{"compound": "ordered Sn0.5Ge0.5", "space_group": "P3m1", "system": "biaxial ε∥ = -0.75%, (11-20) plane", "method": "GFN1-xTB (tight binding)", "remark": "without LO-TO splitting", "highest-frequency Γ mode without LO–TO splitting [cm^-1]": 265}
{"compound": "HfO2", "space_group": "Pmn21", "system": "+3.38% shear strain between [100] and [010]", "method": "DFT-r2SCAN", "remark": "without LO-TO splitting", "highest-frequency Γ mode without LO–TO splitting [cm^-1]": 692, "measured": "unstrained HfO2 (monoclinic, P21/c): highest zone-centre phonon 774 cm⁻¹ (highest Raman-active mode, Raman spectroscopy)"}
{"compound": "Cd3Se2Te", "space_group": "P3m1", "system": "biaxially strained by +3% in the (0001) plane, cell otherwise fixed", "method": "DFT-PBEsol", "total energy per atom referenced to zero strain [meV/atom]": 16.90, "mean in-plane stress σ∥ (positive = tensile) [GPa]": 2.811}
{"compound": "W2CoPt", "space_group": "Pmm2", "method": "DFT (LDA)", "D(E) averaged from about 0.2 eV below to about 0.2 eV above EF [states/eV per atom]": 0.589, "Fermi-surface average of vF [10⁵ m/s]": 4.470}